CaCu₂Ga₂Sc (space group P3̄m1, #164), neutral Ca vacancy (VCa), 36-atom supercell, elemental reference states
functional: PET-MAD-S 1.6 (machine-learned potential)
formation energy E_f: 3.18 eV

V9W4 (space group R-3m), neutral W vacancy (15-fold site), 52-atom cell, V-rich
functional: optPBE-vdW
remark: doubtful: it includes the strain energy of another functional's geometry
formation energy E_f: 4.42 eV

BaBiO₆Pt (space group P312, #149), neutral O vacancy (VO), 27-atom supercell, elemental reference states
functional: DFT-PBEsol
formation energy E_f: 1.26 eV

AlCr (space group P4/nmm, #129), neutral Al vacancy (VAl), Al-rich limit, 32-atom supercell
functional: LAK
remark: doubtful: it includes the strain energy of another functional's geometry
formation energy E_f: 2.55 eV

CdHgSTe (space group Pm), neutral Hg-on-Cd antisite (next to 2 S and 2 Te), 24-atom cell, from the pure elements
functional: r2SCAN+D3(BJ)-ATM
formation energy E_f: 0.92 eV

Cd₄Se₅Sn (space group C2/m, #12), neutral Cd vacancy (VCd) (site 1 of 2), 30-atom supercell, elemental reference states
functional: r2SCAN+D3(BJ)-ATM
remark: doubtful: it includes the strain energy of another functional's geometry
formation energy E_f: 1.44 eV

Ir₃MoZr₄ (space group I4/mmm, #139), neutral Ir on the Zr site (IrZr), 32-atom supercell, elemental reference states
functional: vdW-DF2
remark: doubtful: it includes the strain energy of another functional's geometry
formation energy E_f: 1.52 eV

Al₆CaPt₄ (space group P6̄m2, #187), neutral Pt on the Ca site (PtCa), 66-atom supercell, elemental reference states
functional: PET-OMat-S (machine-learned potential)
formation energy E_f: 2.42 eV